DFT results

Task: estimate the ωB97M-V/SMD//B3LYP-D4 result for the aqueous cleavage of the Si-C bond of Si(OH)F2-CH3 (a cluster model of a low-k organosilicate) by OH⁻ with N(CH3)4⁺ (3 further explicit waters, etchant at 1 mol/L, its parts already together, associative path) (remark: this method missed its lab check; the change with temperature is unreliable).
Answer: Gibbs energy of activation at 80 °C taken as the largest increase from the reactants or any preceding minimum 141.0 kJ mol⁻¹ and base-10 logarithm of the per-bond Eyring rate in s⁻¹ at 80 °C and a pre-associated etchant concentration of 1 mol L⁻¹ -8.0

Q: What does ωB97M-V/SMD//B3LYP-D4 give for the reaction SiH(OSiH₃)₂-SiH₃ + NH₂O⁻ (Si-Si cleavage, aqueous, Si native oxide cluster model) (3 extra explicit H2O, [etchant] = 1 M, associative pathway) (remark: this method missed its lab check; the change with temperature is unreliable)?
A: The Gibbs energy of activation at 80 °C taken as the largest increase from the reactants or any preceding minimum is 35.7 kJ mol⁻¹ and the common logarithm of the transition-state theory (TST) rate per bond per second in 1 molar etchant at 80 °C is 7.6.

Q: What does ωB97M-V/SMD//B3LYP-D4 give for H₂O₂-mediated Ge–O bond scission in the GeO model cluster Ge(OH)-OGeOH in water without cleavage of the etchant's O–O bond (3 extra explicit H2O, [etchant] = 1 M, associative pathway) (remark: this method missed its lab check; the change with temperature is unreliable)?
A: The Gibbs free energy barrier at 80 °C (largest rise from the reactants or any preceding minimum, including off-path minima) is 46.6 kJ mol⁻¹ and the common logarithm of the transition-state theory (TST) rate per bond per second in 1 molar etchant at 80 °C is 6.0.

Task: estimate the ωB97M-V/SMD//B3LYP-D4 result for the aqueous cleavage of the Ge-Ge bond of Ge(GeH3)(OH)F-GeH3 (a cluster model of germanium) by HF2⁻ (3 further explicit waters, etchant at 1 mol/L, associative path) (remark: this method missed its lab check; the change with temperature is unreliable; ωB97M-V's barriers for Ge and SiGe are far above those from measured etch rates).
Answer: Gibbs energy of activation at 80 °C taken as the largest increase from the reactants or any preceding minimum 135.8 kJ mol⁻¹ and common logarithm of the transition-state theory (TST) rate per bond per second in 1 molar etchant at 80 °C -7.2

Q: What does ωB97M-V/SMD//B3LYP-D4 give for aqueous-phase Si–N bond scission by F⁻/NH₄⁺ in the SiN_x model cluster Si(NH₂)₂(OH)-N(SiH₃)₂ (3 extra explicit H2O, [preassociated etchant] = 1 M, associative mechanism) (remark: this method missed its lab check; the change with temperature is unreliable; probably overstates the barrier, as another protonated group would leave first; ωB97M-V's Si-N barriers are far below those from measured etch rates)?
A: The Gibbs energy of activation at 80 °C taken as the largest increase from the reactants or any preceding minimum is 75.1 kJ mol⁻¹ and the base-10 logarithm of the per-bond Eyring rate in s⁻¹ at 80 °C and a pre-associated etchant concentration of 1 mol L⁻¹ is 1.8.

Task: estimate the ωB97M-V/SMD//B3LYP-D4 result for the wet-etch step in which aqueous OH⁻ and N(CH₃)₄⁺ together break the Ge-Si bond of the SiGe model GeH₂(OH)-SiH₃ (3 extra explicit H2O, [preassociated etchant] = 1 M, associative mechanism) (remark: this method missed its lab check; the change with temperature is unreliable; ωB97M-V's barriers for Ge and SiGe are far above those from measured etch rates).
Answer: Gibbs energy of activation at 80 °C taken as the largest increase from the reactants or any preceding minimum 92.9 kJ mol⁻¹ and base-10 logarithm of the per-bond Eyring rate in s⁻¹ at 80 °C and a pre-associated etchant concentration of 1 mol L⁻¹ -0.9

Task: estimate the ωB97M-V/SMD//B3LYP-D4 result for the splitting of the silicon model compound Si(OH)₃-SiH₂SiH₃ at the Si-Si bond by the F⁻ anion in water (3 extra explicit H2O, [etchant] = 1 M, associative pathway) (remark: this method missed its lab check; the change with temperature is unreliable).
Answer: Gibbs energy of activation at 80 °C taken as the largest increase from the reactants or any preceding minimum 51.4 kJ mol⁻¹ and common logarithm of the transition-state theory (TST) rate per bond per second in 1 molar etchant at 80 °C 5.3

Q: What does ωB97M-V/SMD//B3LYP-D4 give for the aqueous cleavage of the Si-C bond of SiH-CH2 at a corner of the cage Si4(CH2)6, whose other corners bear H (a cluster model of SiC) by HF (3 more waters included explicitly, 1 mol dm⁻³ etchant, proceeds directly with no adduct) (remark: this method missed its lab check; the change with temperature is unreliable)?
A: The Gibbs energy of activation at 80 °C taken as the largest increase from the reactants or any preceding minimum is 192.4 kJ mol⁻¹ and the common logarithm of the transition-state theory (TST) rate per bond per second in 1 molar etchant at 80 °C is -15.6.

Task: estimate the ωB97M-V/SMD//B3LYP-D4 result for aq. H₂SO₅ oxidation of SiH(GeH₃)(OH)-GeH₃ (Si-Ge bond, SiGe cluster model) (3 more explicit waters, c(etchant) = 1 mol/L, etchant preassembled, oxidation in multiple steps) (remark: this method missed its lab check; the change with temperature is unreliable; probably too high, as this functional overestimates saddles with a long O-O bond; ωB97M-V's barriers for Ge and SiGe are far above those from measured etch rates).
Answer: Gibbs energy of activation at 80 °C taken as the largest increase from the reactants or any preceding minimum 103.0 kJ mol⁻¹, base-10 logarithm of the per-bond Eyring rate in s⁻¹ at 80 °C and a pre-associated etchant concentration of 1 mol L⁻¹ -2.4, Gibbs energy of activation at 130 °C taken as the largest increase from the reactants or any preceding minimum 111.8 kJ mol⁻¹ and base-10 logarithm of the per-bond Eyring rate in s⁻¹ at 130 °C and a pre-associated etchant concentration of 1 mol L⁻¹ -1.6

Q: What does ωB97M-V/SMD//B3LYP-D4 give for the reaction in which OH⁻, accompanied by N(CH₃)₄⁺, splits the Si–N bond of the silicon nitride model fragment Si(NH₂)(OH)₂-NHSiH₃ in an aqueous medium (3 extra explicit H2O, [preassociated etchant] = 1 M, associative mechanism) (remark: this method missed its lab check; the change with temperature is unreliable; probably overstates the barrier, as another protonated group would leave first; ωB97M-V's Si-N barriers are far below those from measured etch rates)?
A: The Gibbs energy of activation at 80 °C taken as the largest increase from the reactants or any preceding minimum is 66.4 kJ mol⁻¹ and the base-10 logarithm of the per-bond Eyring rate in s⁻¹ at 80 °C and a pre-associated etchant concentration of 1 mol L⁻¹ is 3.1.

Task: estimate the ωB97M-V/SMD//B3LYP-D4 result for the aqueous GeH₂(SiH₃)-SiH₃ + F⁻ reaction (Ge–Si cleavage, SiGe cluster model) (no further explicit solvent waters, etchant at 1 M, direct pathway, no adduct) (remark: this method missed its lab check; the change with temperature is unreliable; rough, as its top isn't a saddle; with so few waters the barrier may be far off; ωB97M-V's barriers for Ge and SiGe are far above those from measured etch rates).
Answer: Gibbs energy of activation at 80 °C taken as the largest increase from the reactants or any preceding minimum 98.4 kJ mol⁻¹ and common logarithm of the transition-state theory (TST) rate per bond per second in 1 molar etchant at 80 °C -1.7

Task: estimate the ωB97M-V/SMD//B3LYP-D4 result for the wet-etch step in which aqueous OH⁻ and N(CH₃)₄⁺ together break the Si-Ge bond of the SiGe model SiH(GeH₃)(OH)-GeH₃ (3 extra explicit H2O, [preassociated etchant] = 1 M, associative mechanism) (remark: this method missed its lab check; the change with temperature is unreliable; ωB97M-V's barriers for Ge and SiGe are far above those from measured etch rates).
Answer: Gibbs energy of activation at 80 °C taken as the largest increase from the reactants or any preceding minimum 61.4 kJ mol⁻¹ and base-10 logarithm of the per-bond Eyring rate in s⁻¹ at 80 °C and a pre-associated etchant concentration of 1 mol L⁻¹ 3.8

Task: estimate the ωB97M-V/SMD//B3LYP-D4 result for the Ti–N hydrolysis step in wet etching of surface-oxidized titanium nitride by pure water (TiF₃-NHTi(OH)₃ cluster) (hydrolyzed in pure water, 3 more waters included explicitly) (remark: this method missed its lab check; the change with temperature is unreliable; the metal has fewer neighbors than in many solids, so may react far more easily than its film; the metal may hold too few waters; ωB97M-V's barriers on metals are below measured ones; forms with a further bridge, which can be much lower, were left out).
Answer: Gibbs energy of activation at 80 °C taken as the largest increase from the reactants or any preceding minimum 29.9 kJ mol⁻¹, lg(k/s⁻¹) per bond from Eyring theory in pure H2O at 80 °C 8.4, Gibbs energy of activation at 160 °C taken as the largest increase from the reactants or any preceding minimum 29.2 kJ mol⁻¹ and lg(k/s⁻¹) per bond from Eyring theory in pure H2O at 160 °C 9.4

Q: What does ωB97M-V/SMD//B3LYP-D4 give for Si-N bond breaking by H2O (NH₃-assisted, aqueous, Si3N4 cluster model Si(NH₂)₂F-N(SiH₃)₂) (3 extra explicit H2O, [etchant] = 1 M, associative pathway) (remark: this method missed its lab check; the change with temperature is unreliable; probably overstates the barrier, as another protonated group would leave first; ωB97M-V's Si-N barriers are far below those from measured etch rates)?
A: The Gibbs energy of activation at 80 °C taken as the largest increase from the reactants or any preceding minimum is 76.7 kJ mol⁻¹ and the common logarithm of the transition-state theory (TST) rate per bond per second in 1 molar etchant at 80 °C is 1.5.

Task: estimate the ωB97M-V/SMD//B3LYP-D4 result for the reaction in water in which H₂O₂, acting with NH₃, oxidizes the Ge–Si bond of Ge(SiH₃)₃-SiH₃ (a molecular model of SiGe) (3 more explicit waters, c(etchant) = 1 mol/L, etchant preassembled, oxidation in multiple steps) (remark: this method missed its lab check; the change with temperature is unreliable; ωB97M-V's barriers for Ge and SiGe are far above those from measured etch rates).
Answer: Gibbs energy of activation at 80 °C taken as the largest increase from the reactants or any preceding minimum 73.8 kJ mol⁻¹ and base-10 logarithm of the per-bond Eyring rate in s⁻¹ at 80 °C and a pre-associated etchant concentration of 1 mol L⁻¹ 2.0

Task: estimate the ωB97M-V/SMD//B3LYP-D4 result for the cleavage of the Si–H bond in the Si(SiH₃)₃–H cluster model of silicon by F⁻ in aqueous solution (6 extra explicit H2O, [etchant] = 1 M, associative pathway) (remark: this method missed its lab check; the change with temperature is unreliable).
Answer: Gibbs energy of activation at 80 °C taken as the largest increase from the reactants or any preceding minimum 126.5 kJ mol⁻¹ and common logarithm of the transition-state theory (TST) rate per bond per second in 1 molar etchant at 80 °C -5.8

Q: What does ωB97M-V/SMD//B3LYP-D4 give for the aqueous cleavage of the Hf-N bond of Hf(OH)3-NH2 (a cluster model of the oxidised surface of a nitride of Hf) by HF (3 further explicit waters, etchant at 1 mol/L, a path on which the metal first binds the new group) (remark: this method missed its lab check; the change with temperature is unreliable; the metal has fewer neighbors than in many solids, so may react far more easily than its film; the metal may hold too few waters; ωB97M-V's barriers on metals are below measured ones)?
A: The Gibbs energy of activation at 80 °C taken as the largest increase from the reactants or any preceding minimum is 51.7 kJ mol⁻¹ and the common logarithm of the transition-state theory (TST) rate per bond per second in 1 molar etchant at 80 °C is 5.2.

Task: estimate the ωB97M-V/SMD//B3LYP-D4 result for the reaction of H₃PO₄ with AlCl₂(H₂O)–AsH₂ (model compound for AlAs) that cleaves the Al–As linkage in aqueous solution (3 additional explicit waters, etchant concentration 1 mol/L, via initial coordination of the entering group to the metal) (remark: this method missed its lab check; the change with temperature is unreliable; the metal has fewer neighbors than in many solids, so may react far more easily than its film; the metal may hold too few waters; ωB97M-V's barriers on metals are below measured ones).
Answer: Gibbs energy of activation at 80 °C taken as the largest increase from the reactants or any preceding minimum 52.5 kJ mol⁻¹, common logarithm of the transition-state theory (TST) rate per bond per second in 1 molar etchant at 80 °C 5.1, Gibbs energy of activation at 160 °C taken as the largest increase from the reactants or any preceding minimum 54.5 kJ mol⁻¹ and common logarithm of the transition-state theory (TST) rate per bond per second in 1 molar etchant at 160 °C 6.4

Q: What does ωB97M-V/SMD//B3LYP-D4 give for water attack on cluster-modeled HfO₂ (HfF₃-OHf(OH)₃) with Hf-O bond rupture in aqueous solution (hydrolyzed in pure water, 3 more waters included explicitly) (remark: this method missed its lab check; the change with temperature is unreliable; the metal has fewer neighbors than in many solids, so may react far more easily than its film; the metal may hold too few waters; ωB97M-V's barriers on metals are below measured ones; forms with a further bridge, which can be much lower, were left out)?
A: The Gibbs energy of activation at 80 °C taken as the largest increase from the reactants or any preceding minimum is 63.9 kJ mol⁻¹, the lg(k/s⁻¹) per bond from Eyring theory in pure H2O at 80 °C is 3.4, the Gibbs energy of activation at 160 °C taken as the largest increase from the reactants or any preceding minimum is 64.2 kJ mol⁻¹ and the lg(k/s⁻¹) per bond from Eyring theory in pure H2O at 160 °C is 5.2.

Q: What does ωB97M-V/SMD//B3LYP-D4 give for the Ge(GeH₃)(OH)₂-GeH₃ + HF reaction in water (Ge-Ge cleavage, Ge cluster model) (6 extra explicit H2O, [etchant] = 1 M, associative pathway) (remark: this method missed its lab check; the change with temperature is unreliable; ωB97M-V's barriers for Ge and SiGe are far above those from measured etch rates)?
A: The Gibbs energy of activation at 80 °C taken as the largest increase from the reactants or any preceding minimum is 137.0 kJ mol⁻¹ and the common logarithm of the transition-state theory (TST) rate per bond per second in 1 molar etchant at 80 °C is -7.4.

Q: What does ωB97M-V/SMD//B3LYP-D4 give for wet H₃PO₄ + H₃O⁺ etching of the Si–O bond in Si(OH)₂–O of the cyclic strained-SiO₂ model Si(OH)₂O(SiH₂O)₂, aqueous (3 extra explicit H2O, [preassociated etchant] = 1 M, associative mechanism) (remark: this method missed its lab check; the change with temperature is unreliable)?
A: The Gibbs energy of activation at 80 °C taken as the largest increase from the reactants or any preceding minimum is 83.3 kJ mol⁻¹, the base-10 logarithm of the per-bond Eyring rate in s⁻¹ at 80 °C and a pre-associated etchant concentration of 1 mol L⁻¹ is 0.5, the Gibbs energy of activation at 160 °C taken as the largest increase from the reactants or any preceding minimum is 101.1 kJ mol⁻¹ and the base-10 logarithm of the per-bond Eyring rate in s⁻¹ at 160 °C and a pre-associated etchant concentration of 1 mol L⁻¹ is 0.8.

Q: What does ωB97M-V/SMD//B3LYP-D4 give for the reaction in which OH⁻, accompanied by N(CH₃)₄⁺, splits the Si–N bond of the silicon nitride model fragment Si(OH)₂F-NHSiH₃ in an aqueous medium (3 extra explicit H2O, [preassociated etchant] = 1 M, associative mechanism) (remark: this method missed its lab check; the change with temperature is unreliable; ωB97M-V's Si-N barriers are far below those from measured etch rates)?
A: The Gibbs energy of activation at 80 °C taken as the largest increase from the reactants or any preceding minimum is 63.5 kJ mol⁻¹ and the base-10 logarithm of the per-bond Eyring rate in s⁻¹ at 80 °C and a pre-associated etchant concentration of 1 mol L⁻¹ is 3.5.

Q: What does ωB97M-V/SMD//B3LYP-D4 give for aqueous Ta-O scission with HF₂⁻ as the etching species (TaO(OH)₂-OTaO(OH)₂ cluster for Ta₂O₅) (4 additional explicit waters, etchant concentration 1 mol/L, via initial coordination of the entering group to the metal) (remark: this method missed its lab check; the change with temperature is unreliable; the metal has fewer neighbors than in many solids, so may react far more easily than its film; the metal may hold too few waters; ωB97M-V's barriers on metals are below measured ones; forms with a further bridge, which can be much lower, were left out)?
A: The Gibbs energy of activation at 80 °C taken as the largest increase from the reactants or any preceding minimum is 60.6 kJ mol⁻¹ and the common logarithm of the transition-state theory (TST) rate per bond per second in 1 molar etchant at 80 °C is 3.9.

Q: What does ωB97M-V/SMD//B3LYP-D4 give for the aqueous reaction HfF₃-OSi(OH)₃ + H₃PO₄ (Hf–O cleavage, Hf silicate cluster model) (3 additional explicit waters, etchant concentration 1 mol/L, via initial coordination of the entering group to the metal) (remark: this method missed its lab check; the change with temperature is unreliable; the metal has fewer neighbors than in many solids, so may react far more easily than its film; the metal may hold too few waters; ωB97M-V's barriers on metals are below measured ones; forms with a further bridge, which can be much lower, were left out)?
A: The Gibbs energy of activation at 80 °C taken as the largest increase from the reactants or any preceding minimum is 36.8 kJ mol⁻¹, the common logarithm of the transition-state theory (TST) rate per bond per second in 1 molar etchant at 80 °C is 7.4, the Gibbs energy of activation at 160 °C taken as the largest increase from the reactants or any preceding minimum is 38.3 kJ mol⁻¹ and the common logarithm of the transition-state theory (TST) rate per bond per second in 1 molar etchant at 160 °C is 8.3.

Q: What does ωB97M-V/SMD//B3LYP-D4 give for water attack on cluster-modeled Ta₂O₅ (TaO(OH)₂-OTaO(OH)₂) with Ta-O bond rupture in aqueous solution (microsolvated with 1 extra H2O, in neat H2O, hydrolysis mechanism) (remark: this method missed its lab check; the change with temperature is unreliable; rough, as its top isn't a saddle; the metal has fewer neighbors than in many solids, so may react far more easily than its film; the metal may hold too few waters; ωB97M-V's barriers on metals are below measured ones; forms with a further bridge, which can be much lower, were left out)?
A: The Gibbs energy of activation at 80 °C taken as the largest increase from the reactants or any preceding minimum is 59.5 kJ mol⁻¹, the lg(k/s⁻¹) per bond from Eyring theory in pure H2O at 80 °C is 4.1, the Gibbs energy of activation at 160 °C taken as the largest increase from the reactants or any preceding minimum is 61.8 kJ mol⁻¹ and the lg(k/s⁻¹) per bond from Eyring theory in pure H2O at 160 °C is 5.5.

Q: What does ωB97M-V/SMD//B3LYP-D4 give for HF-mediated Si–O bond scission in aqueous SiF₃-OHf(OH)₃ (a molecular model of hafnium silicate) (3 extra explicit H2O, [etchant] = 1 M, associative pathway) (remark: this method missed its lab check; the change with temperature is unreliable; the metal has fewer neighbors than in many solids, so may react far more easily than its film; the metal may hold too few waters; forms with a further bridge, which can be much lower, were left out)?
A: The Gibbs energy of activation at 80 °C taken as the largest increase from the reactants or any preceding minimum is 44.3 kJ mol⁻¹ and the common logarithm of the transition-state theory (TST) rate per bond per second in 1 molar etchant at 80 °C is 6.3.

Task: estimate the ωB97M-V/SMD//B3LYP-D4 result for H₃PO₄-assisted hydrolysis of the Ge–Ge bond in the germanium cluster model GeH₂(OH)-GeH₃ in aqueous solution (3 more waters included explicitly, 1 mol dm⁻³ etchant, proceeds directly with no adduct) (remark: this method missed its lab check; the change with temperature is unreliable; ωB97M-V's barriers for Ge and SiGe are far above those from measured etch rates).
Answer: Gibbs energy of activation at 80 °C taken as the largest increase from the reactants or any preceding minimum 165.2 kJ mol⁻¹, common logarithm of the transition-state theory (TST) rate per bond per second in 1 molar etchant at 80 °C -11.6, Gibbs energy of activation at 160 °C taken as the largest increase from the reactants or any preceding minimum 180.9 kJ mol⁻¹ and common logarithm of the transition-state theory (TST) rate per bond per second in 1 molar etchant at 160 °C -8.9

Task: estimate the ωB97M-V/SMD//B3LYP-D4 result for water attack on cluster-modeled ZrO₂ (Zr(OH)₃-OZr(OH)₃) with Zr-O bond rupture in aqueous solution (hydrolyzed in pure water, 4 more waters included explicitly) (remark: this method missed its lab check; the change with temperature is unreliable; the metal has fewer neighbors than in many solids, so may react far more easily than its film; the metal may hold too few waters; ωB97M-V's barriers on metals are below measured ones; forms with a further bridge, which can be much lower, were left out).
Answer: Gibbs energy of activation at 80 °C taken as the largest increase from the reactants or any preceding minimum 51.7 kJ mol⁻¹, lg(k/s⁻¹) per bond from Eyring theory in pure H2O at 80 °C 5.2, Gibbs energy of activation at 160 °C taken as the largest increase from the reactants or any preceding minimum 52.9 kJ mol⁻¹ and lg(k/s⁻¹) per bond from Eyring theory in pure H2O at 160 °C 6.6

Q: What does ωB97M-V/SMD//B3LYP-D4 give for Si–H bond scission by OH⁻(aq) in the SiGe model cluster SiH(GeH₃)(OH)–H (3 extra explicit H2O, [etchant] = 1 M, associative pathway) (remark: this method missed its lab check; the change with temperature is unreliable)?
A: The Gibbs energy of activation at 80 °C taken as the largest increase from the reactants or any preceding minimum is 58.3 kJ mol⁻¹ and the common logarithm of the transition-state theory (TST) rate per bond per second in 1 molar etchant at 80 °C is 4.3.

Q: What does ωB97M-V/SMD//B3LYP-D4 give for the reaction of H₃PO₄ with Zr(OH)₃–OZr(OH)₃ (model compound for ZrO₂) that cleaves the Zr–O linkage in aqueous solution (no added explicit water, 1 mol L⁻¹ etchant, pathway initiated by coordination of the incoming group at the metal) (remark: this method missed its lab check; the change with temperature is unreliable; the metal has fewer neighbors than in many solids, so may react far more easily than its film; the metal may hold too few waters; ωB97M-V's barriers on metals are below measured ones; forms with a further bridge, which can be much lower, were left out)?
A: The Gibbs free energy barrier at 80 °C (largest rise from the reactants or any preceding minimum, including off-path minima) is 59.4 kJ mol⁻¹, the common logarithm of the transition-state theory (TST) rate per bond per second in 1 molar etchant at 80 °C is 4.1, the Gibbs free energy barrier at 160 °C (largest rise from the reactants or any preceding minimum, including off-path minima) is 60.7 kJ mol⁻¹ and the common logarithm of the transition-state theory (TST) rate per bond per second in 1 molar etchant at 160 °C is 5.6.

Task: estimate the ωB97M-V/SMD//B3LYP-D4 result for Si-H bond oxidation by H₂O₂ together with HF in water, with the Si(SiH₃)₂(OH)-H cluster representing silicon (3 more explicit waters, c(etchant) = 1 mol/L, etchant preassembled, oxidation in multiple steps) (remark: this method missed its lab check; the change with temperature is unreliable).
Answer: Gibbs energy of activation at 80 °C taken as the largest increase from the reactants or any preceding minimum 125.6 kJ mol⁻¹ and base-10 logarithm of the per-bond Eyring rate in s⁻¹ at 80 °C and a pre-associated etchant concentration of 1 mol L⁻¹ -5.7

Q: What does ωB97M-V/SMD//B3LYP-D4 give for the reaction of the SiCN model cluster Si(CH₃)₃-NHSiH₃ with two molecules of HF in water that breaks the Si–N bond (3 extra explicit H2O, [preassociated etchant] = 1 M, associative mechanism) (remark: this method missed its lab check; the change with temperature is unreliable; ωB97M-V's Si-N barriers are far below those from measured etch rates)?
A: The Gibbs energy of activation at 80 °C taken as the largest increase from the reactants or any preceding minimum is 41.3 kJ mol⁻¹ and the base-10 logarithm of the per-bond Eyring rate in s⁻¹ at 80 °C and a pre-associated etchant concentration of 1 mol L⁻¹ is 6.8.